Calculated properties

Within PBEsol, Tl2RuCl2Br4 (C2/m, no. 12) (biaxially strained by -0.75% in the (010) plane) is found to have a DOS within ~0.2 eV of E_F of 0.536 states/eV per atom, a spin polarization around the Fermi energy of -89.25 %, a largest local magnetic moment (spin contribution) of 1.276 μB, an energy relative to the unstrained structure of 0.354 meV atom⁻¹ and an average of the two in-plane principal stresses (tension taken as positive) of -0.229 GPa.

Within PBEsol+SOC, Ca2Rh3P (R-3m, no. 166) is found to have a DOS within ~0.2 eV of E_F of 0.517 states/eV per atom.

Within optB88-vdW, HfMoVTe6 (P3m1) is found to have a DOS within ~0.2 eV of E_F of 0.574 states/eV per atom, a spin polarization around the Fermi energy of 42.84 % and a largest local magnetic moment (spin contribution) of 1.573 μB.

Within optB88-vdW, AuCu6In (P-6m2, no. 187) is found to have a DOS within ~0.2 eV of E_F of 0.221 states/eV per atom.

Ca2Ir3Si (R-3m, no. 166) was studied in WC, where its DOS within ~0.2 eV of E_F equals 0.637 states/eV per atom.

Within PBEsol, YAgAl (P-6m2, no. 187) is found to have a DOS within ~0.2 eV of E_F of 0.553 states/eV per atom, a G_H of 44.29 GPa, an aggregate Young's modulus Y (VRH) of 112.5 GPa, a total-energy difference E − E_Imm2 of 20.54 meV atom⁻¹, a Poisson's ratio (Hill) of 0.270 and a longitudinal sound speed in the polycrystalline material of 4.872 km/s.

Within MS-PBEl, TaW4Mo5 (P4/mmm, no. 123) (remark: doubtful: the k-mesh, or the interpolation on it, may be too coarse) is found to have a DOS within ~0.2 eV of E_F of 0.595 states/eV per atom.

Within PBEsol, ordered Sn0.5Ge0.5 (C2/m, no. 12) (biaxially strained by -1.2% in the (010) plane) is found to have a DOS within ~0.2 eV of E_F of 0.429 states/eV per atom, an energy relative to the unstrained structure of 3.124 meV atom⁻¹ and an average of the two in-plane principal stresses (tension taken as positive) of -1.920 GPa.

Ag3SH2 (Immm, no. 71) (at the lattice parameters of Ag3SF2) was studied in vdW-DF-cx, where its DOS within ~0.2 eV of E_F equals 0.300 states/eV per atom.

Within r²SCAN+rVV10, Ag2CuGa2 (I4mm) is found to have a DOS within ~0.2 eV of E_F of 0.288 states/eV per atom.

HfZrMoSe6 (P312) was studied in r²SCAN+rVV10, where its DOS within ~0.2 eV of E_F equals 0.397 states/eV per atom, its spin polarization around the Fermi energy equals 91.53 % and its largest local magnetic moment (spin contribution) equals 1.783 μB.

Rh5Cu2 (Immm) (+2.4% uniaxial strain along [001]) was studied in r²SCAN+D3(BJ)-ATM (remark: doubtful: the average over energy may be far from the value at the Fermi level itself, and can even change the other way), where its DOS within ~0.2 eV of E_F equals 1.256 states/eV per atom.